Simulation summary

When the recoil ejection of SiH3 from the surface of H-saturated Si(110) (one H per surface Si) after addition of 3.2 H/nm² (kick along the outward normal to the group SiH3 as a whole, which has 1 Si-Si bond to the surface and whose Si lies 0.91 Å below the highest atom, 1.25 nm² cell at 0 K, one trajectory after a recoil of 4.1 eV) is calculated with r2SCAN molecular dynamics, the rise of the SiH3 (at 11.77 fs) is 0.57 Å, the rise of the SiH3 (at 22.05 fs) is 1.01 Å, the rise of the SiH3 (at 37.46 fs) is 1.56 Å, the rise of the SiH3 (at 55.54 fs) is 2.04 Å and the rise of the SiH3 (at 79.74 fs) is 2.51 Å.